Within r2SCAN+rVV10, the reaction N-H* + Si3H8 → N-SiH2(SiH3)* + SiH4 on amorphous Si3N4 with 4.3 NH2 and 4.3 NH per nm² (1.16 nm² cell) (remark: its edge-sharing tetrahedra may be unusually reactive; one patch of a glass that a learned potential made; other bonds change too; the slab has a lower form) is found to have a bond distance of the new Si-N bond in the final state of 1.70 Å.